Calculated properties

CsLiPbSe₂, (001) surface slab, thickness ≈ 10 Å, indices referred to the ordered cell, K substituted for the outermost Cs | HSE12 | ionization energy: 4.61 eV
PbSnSSe(11-20) surface (R3m), thickness t = 8.4 Å | LDA (remark: doubtful: the cells may differ in a second way, such as a distortion that only some of them made, so their differences needn't come from the stated change) | electron affinity: 3.61 eV
PbFCl-type calcium hydride chloride (P4/nmm), Se_Cl center, site fraction 1/16 | MACE-MPA-0 (machine-learned potential) | substitution energy: 1.24 eV
NaLaTi2O6 (R3), neutral Ti vacancy (site 2 of 2), 40-atom cell, from the pure elements | HSE06 (remark: doubtful: it includes the strain energy of another functional's geometry) | formation energy: 16.91 eV
Ag₂CuTaTe₄ (P-42m) | PET-OMat-S (machine-learned potential) | volume: 31.5 Å³ per atom
Ir₃NiB₃ (R-3) | HSE06 | formation energy: -0.25 eV per atom
CdMnBr₄ (R-3m), neutral Hᵢ center, 24 atoms per supercell | r²SCAN+rVV10 | largest shift of a host atom: 0.539 Å
UHg₂(10-10) surface (P6/mmm), thickness t = 4.4 Å | r2SCAN | density of states within about 0.2 eV of the Fermi level: 1.168 states/eV per atom | spin polarisation near the Fermi level: 11.04 % | largest spin moment on one atom: 3.377 μB